DFT results

Formula, Symmetry, System, Functional, Result
W3Ta, Immm, "biaxial ε∥ = +1%, (001) plane", HSE06, volume 16.4 Å³ per atom
Sr3BaO4, Pm-3m, "biaxial ε∥ = +2%, (001) plane", HISS, "calculated smallest direct gap 4.409 eV; energy relative to the unstrained cell 7.937 meV/atom; mean in-plane stress, positive in tension 3.349 GPa"
BiCa2Br, R-3m, uniaxial [0001] strain of +1%, HSE06, lowest optical phonon at the zone centre (negative if imaginary) 25.29 cm⁻¹
Sr2Au3Si, R-3m, -, r2SCAN-L, formation energy -0.48 eV per atom
TiCr3, Immm, -, PBEsol, volume 12.2 Å³ per atom
NaKSe, P4/nmm, -, r2SCAN+D4, calculated smallest direct gap 2.721 eV
AgLaMg2F8, I4/mmm, -, HSE06, calculated band gap 4.92 eV
PtSn2S4Se2, P3m1, using the Ti2PtS4Se2 cell parameters, r2SCAN+D3(BJ), lowest optical phonon at the zone centre (negative if imaginary) 28.88 cm⁻¹